Simulation summary

Q: What does DFT-r2SCAN give for Mg2Hg2S3Se (R3m)?
A: The photon energy at which the absorption coefficient reaches 10 μm⁻¹ is 2.494 eV, the R at 589 nm is 20.03 %, the index of refraction at 589 nm is 2.585, the Im(ñ) at 589 nm is 0.279, the index of refraction at 193 nm is 2.448 and the Im(ñ) at 193 nm is 1.455.